First-principles data

TDMAH adsorbed on clean Mo(110), adsorbed without dissociation, 0.89/nm² | vdW-DF2 | shortest adsorbate–surface Hf–Mo distance: 3.07 angstrom
Hf(NEt2)4 adsorbed on bare β-Mo2N(001), adsorbed without dissociation, 0.69/nm² | r2SCAN+rVV10 (remark: the surface is metastable, as it has a lower form) | shortest adsorbate–surface Hf–Mo distance: 2.96 angstrom | shortest adsorbate–surface N–Mo distance: 2.29 angstrom | shortest adsorbate–surface Hf–N distance: 2.22 angstrom | shortest adsorbate–surface H–Mo distance: 2.12 angstrom | largest Hf-N bond length change upon adsorption: 0.290 angstrom | largest C-N bond length change upon adsorption: 0.037 angstrom